Computed values

[DFT (PBEsol)] YLuAsBi (112̄0) surface (#160), thickness t = 6.3 Å: average DOS within approximately ±0.2 eV of the Fermi level = 0.543 states/eV per atom
[DFT (PBE)] Zn₃Li (0001) surface (#194), thickness t = 6.6 Å: average DOS within approximately ±0.2 eV of the Fermi level = 0.379 states/eV per atom
[DFT (PBEsol)] PtNiSi2 (Pmn21): average DOS within approximately ±0.2 eV of the Fermi level = 0.253 states/eV per atom
[DFT (r2SCAN)] C11b AlCr₂ (100) surface (#139), thickness t = 4.4 Å (remark: doubtful: the average over energy may be far from the value at the Fermi level itself, and can even change the other way): average DOS within approximately ±0.2 eV of the Fermi level = 1.073 states/eV per atom
[DFT (PBE)] L11 PtCo (#166): average DOS within approximately ±0.2 eV of the Fermi level = 1.088 states/eV per atom, ⟨v_F⟩ = 3.843 10⁵ m/s, spin polarization around the Fermi energy = -65.84 %, largest atomic spin magnetic moment = 1.895 Bohr magnetons [experiment: PtCo (CuAuI type, P4/mmm): ordered moment = 1.6 μB (for Co, ordered)]
[DFT-LDA] WNbGe₂Si₂, (100) thin film, approximately 12 Å thick, indexed in the ordered unit cell, with Hf on the outermost Ge sites: average DOS within approximately ±0.2 eV of the Fermi level = 0.557 states/eV per atom
[DFT (PBEsol)] MnP-type PdSi (010) surface, thickness t = 5.1 Å: average DOS within approximately ±0.2 eV of the Fermi level = 0.382 states/eV per atom
[DFT (PBEsol)] Mn2Sb (P4/nmm), (100) surface, 3.9 Å film (remark: not the ground state): average DOS within approximately ±0.2 eV of the Fermi level = 0.970 states/eV per atom, largest atomic spin magnetic moment = 3.268 Bohr magnetons
[DFT (r2SCAN)] RhLaGe₃ (#107): average DOS within approximately ±0.2 eV of the Fermi level = 0.312 states/eV per atom
[DFT (PBE)] HfTiN (Pmn21), (010) surface, 10.4 Å film: average DOS within approximately ±0.2 eV of the Fermi level = 0.922 states/eV per atom
[DFT (PBEsol)] Co₂B (101) surface (#140), thickness t = 6.4 Å: average DOS within approximately ±0.2 eV of the Fermi level = 1.229 states/eV per atom, spin polarization around the Fermi energy = -59.29 %, largest atomic spin magnetic moment = 1.266 Bohr magnetons
[DFT (PBEsol)] tetragonal Mn₂As (001) surface, thickness t = 6.3 Å: average DOS within approximately ±0.2 eV of the Fermi level = 1.233 states/eV per atom, spin polarization around the Fermi energy = -26.62 %, largest atomic spin magnetic moment = 3.280 Bohr magnetons